Simulation summary

KInI4 (space group No. 23)
functional: r2SCAN
energy of formation: -1.02 eV/atom

Sr2Ni3Se2 (space group R-3m)
functional: r2SCAN
energy of formation: -0.75 eV/atom

K2AgCuF6 (space group No. 123)
functional: r2SCAN
energy of formation: -2.23 eV/atom

WMoO6 (space group Pc)
functional: r2SCAN
energy of formation: -2.18 eV/atom

Fr2CoO3 (space group No. 63)
functional: r²SCAN+U
energy of formation: -1.31 eV/atom

SrHgTe2 (space group No. 12)
functional: r²SCAN+rVV10
energy of formation: -0.97 eV/atom

AcPaO4 (space group No. 166)
functional: r2SCAN
energy of formation: -3.94 eV/atom

SrPt2Si2 (space group No. 129), without spin polarization
functional: r2SCAN
energy of formation: -0.97 eV/atom

CeNiBi (space group F-43m)
functional: r2SCAN
energy of formation: -0.72 eV/atom

ThVB4 (space group Cmmm)
functional: PBE
energy of formation: -0.67 eV/atom

SrNiGe (space group No. 62)
functional: r2SCAN
energy of formation: -0.55 eV/atom

K2MnSe2 (space group No. 72)
functional: PBE
energy of formation: -0.98 eV/atom

LiMn2F6 (space group P42/mnm)
functional: r2SCAN
energy of formation: -2.95 eV/atom

LaHCl2 (space group No. 194)
functional: rev-vdW-DF2
energy of formation: -1.99 eV/atom

NaZnGa (space group No. 63)
functional: r2SCAN
energy of formation: -0.11 eV/atom

Tl(PF6)Ar2 (space group No. 225)
functional: r2SCAN
energy of formation: -2.15 eV/atom

Li5Sn (space group No. 216)
functional: r2SCAN
energy of formation: -0.24 eV/atom

RbEuGdS3 (space group No. 156)
functional: PBE
energy of formation: -1.94 eV/atom

calcium ferrate(IV) (space group No. 2)
functional: r²SCAN+U
energy of formation: -2.14 eV/atom

Mg2Ni6BH (space group No. 123)
functional: r2SCAN
energy of formation: -0.20 eV/atom

K3Li2Be6F17 (space group R3)
functional: r²SCAN+rVV10
energy of formation: -3.40 eV/atom

K2Ag (space group P6/mmm)
functional: PBE
energy of formation: 0.17 eV/atom

LiPbCu2F7 (space group No. 9)
functional: HSE06
energy of formation: -2.18 eV/atom

Sb2AsTe2 (space group No. 12)
functional: r²SCAN+rVV10
energy of formation: -0.06 eV/atom

SrRhF7 (space group No. 2)
functional: r2SCAN
energy of formation: -2.47 eV/atom

Gd2Pt17 (space group R-3m)
functional: PBE
energy of formation: -0.42 eV/atom

AlSi2O5(OH) (space group No. 1), without spin polarization
functional: r²SCAN+D4
energy of formation: -2.75 eV/atom
expt.: Al2Si4O10(OH)2 (pyrophyllite, P-1): formation enthalpy -5643.8 kJ/mol (298 K, calorimetry)

Y2ScH3Te3 (space group P63/mmc)
functional: r²SCAN+rVV10
energy of formation: -1.22 eV/atom

ordered Na0.75Li0.25Br (space group No. 36)
functional: PBE
energy of formation: -1.56 eV/atom

Tl2GaAlTe4 (space group No. 121)
functional: r2SCAN
energy of formation: -0.51 eV/atom

AgMnF4 (space group No. 2)
functional: r²SCAN+U+rVV10
energy of formation: -2.23 eV/atom

NaAuTe (space group Pmma)
functional: rev-vdW-DF2
energy of formation: -0.49 eV/atom